First-principles data

Crystal, System, Functional, Remark, Result
Mg-doped wurtzite ZnO with Mg on 16.7% of cation sites, "(0001) film at -3% biaxial strain, one quasi-random Zn40Mg8O48 cell", HSE06 on r²SCAN+rVV10 geometries, this method missed its lab check, computed band gap (counting any defect levels) 2.92 eV
"Sc-doped, O-deficient tetragonal Hf₀.₅Zr₀.₅O₂ (P42/nmc) with Sc on 6.25% of cation sites and compensating vacancies on 1.56% of O sites", "clamped to the polar phase's (001) plane at -1% biaxial strain, in its own lowest orientation, one quasi-random Hf15Zr15Sc2O63 cell", DFT (PBEsol), not checked against measurements, computed band gap (counting any defect levels) 4.03 eV
m-ZrO₂ (P21/c), "clamped to the polar phase's (111) plane at +3% biaxial strain, in its own lowest orientation", r2SCAN meta-GGA, not checked against measurements, computed band gap 4.37 eV
layered hexagonal (held flat) Al0.75Sc0.25N with Ca on 12.5% of the cation sites and compensating vacancies on 4.17% of the N sites, "stress-free, one quasi-random Al30Sc12Ca6N46 cell", DFT-LDA, the same calculation in HSE06 missed its lab check; an electronic state is unsure, computed band gap (counting any defect levels) 0.09 eV
tetragonal (P42/nmc) Hf0.5Zr0.5O2 with uncompensated vacancies on 3.12% of the O sites, "clamped to the polar phase's (111) plane at -2% biaxial strain, in its own lowest orientation, one quasi-random Hf16Zr16O62 cell", DFT-LDA, not checked against measurements, computed band gap (counting any defect levels) 0.83 eV
polar orthorhombic (Pca21) Hf₀.₅Zr₀.₅O₂ with Mg on 3.12% of the cation sites and W on 3.12% of the cation sites, "stress-free, one quasi-random Hf15Zr15MgWO64 cell", DFT (PBEsol), not checked against measurements, computed band gap (counting any defect levels) 2.47 eV
monoclinic (P21/c) HfO2 with Ti on 6.25% of the cation sites, "clamped to the polar phase's (001) plane at +3% biaxial strain, in its own lowest orientation, one quasi-random Hf30Ti2O64 cell", HSE06 on r²SCAN+rVV10 geometries, not checked against measurements, computed band gap (counting any defect levels) 4.65 eV
"scandium and vanadium co-doped ZrO₂, monoclinic P21/c polymorph, 6.25% and 6.25% of cation sites respectively", "stress-free, one quasi-random Zr28Sc2V2O64 cell", r²SCAN+rVV10, not checked against measurements, computed band gap (counting any defect levels) 2.19 eV
"orthorhombic antipolar ZrO₂ (space group No. 61, Pbca) containing calcium on 3.12% of its cation sites and charge-balancing oxygen vacancies on 1.56% of its O sites", "clamped to the polar phase's (111) plane at -2% biaxial strain, in its own lowest orientation, one quasi-random Zr31CaO63 cell", HSE06 on r²SCAN+rVV10 geometries, not checked against measurements, computed band gap (counting any defect levels) 5.25 eV
"Ca and Ta co-doped wurtzite GaN (33.3% and 16.7% of cation sites, respectively)", "stress-free, one quasi-random Ga24Ca16Ta8N48 cell", DFT-LDA, the same calculation in HSE06 missed its lab check, computed band gap (counting any defect levels) 1.36 eV
Mg-doped wurtzite ZnO with Mg on 50% of cation sites, "(0001) film at 0% biaxial strain, one quasi-random Zn24Mg24O48 cell, lowest unconstrained path found for polarization reversal in 48 formula units", HSE06 on r²SCAN+rVV10 geometries, -, computed band gap (at the transition state) 3.72 eV
tetragonal (P42/nmc) HfO2 with Lu on 12.5% of the cation sites and compensating vacancies on 3.12% of the O sites, "stress-free, one quasi-random Hf28Lu4O62 cell", r²SCAN+rVV10, not checked against measurements, computed band gap (counting any defect levels) 4.76 eV